Sc2RhTa3O6F12 (space group P-3) by the Bethe-Salpeter equation (on r²SCAN's bands) → lowest singlet exciton binding energy from the Bethe–Salpeter equation 4.059 eV, E(S1) − E(T1) 606.0 meV, energy difference ΔE between the first non-dark singlet state and the lowest singlet state 3958 meV
SrB2O4 (space group Pbcn) by r2SCAN → G 39 GPa, modulus of elasticity 100 GPa